DFT results

compound & space group & functional & mixing energy relative to Pb$_{3}$HgSeTe$_{3}$ and Pb$_{3}$CdSeTe$_{3}$ in the Amm2 structure [meV atom⁻¹] \\
\hline
orthorhombic Pb$_{6}$CdHgSe$_{2}$Te$_{6}$ & Imm2, orthorhombic & GGA-PBEsol & 0.203 \\